DFT results

Crystal & Space group & System & Method & Calculated direct gap Eg,dir [eV] \\
\hline
Mg2SnHg3Se3Te3 & Cm, No. 8 & - & HSE06 & 1.282 \\
In2Al3N5 & R-3m & - & HSE06 & 3.624 \\
Cd2YBiO6 & R3 & - & QSGW & 3.472 \\
Ag2HgBr2I2 & P1, No. 1 & biaxial ε∥ = -0.75%, (010) plane & GGA-PBEsol & 1.060 \\
thortveitite-type scandium pyrogermanate & C2/m, No. 12 & biaxial ε∥ = +3%, (100) plane & r²SCAN & 4.854 \\
Al4N2PAs & I-4, No. 82 & - & HSE06 & 2.291 \\
ScGa2Al2N5 & R3m, No. 160 & biaxial ε∥ = +1%, (0001) plane & evGW0@r2SCAN & 3.910 \\
CsMg4P3 & P4/mmm, No. 123 & - & LDA & 1.246 \\
SbTeS & C2/m & - & LDA & 0.535 \\
B4CO4 & I-4, No. 82 & pressurized to 5 GPa & revTPSS & 5.801 \\
Sr3PbO4 & Pm-3m & on the lattice of Sr3CaO4 & sX-LDA & 1.804 \\
gallium trichloride & P-1, No. 2 & - & DD-r2SCANH+SOC & 7.779 \\